| compound | symmetry | system | theory | surface energy γ [J/m²] |
|---|---|---|---|---|
| PtNiGe<sub>2</sub> (010) surface | Pmn2<sub>1</sub>, no. 31 | 16.7 Å film | DFT-r2SCAN | 1.71 |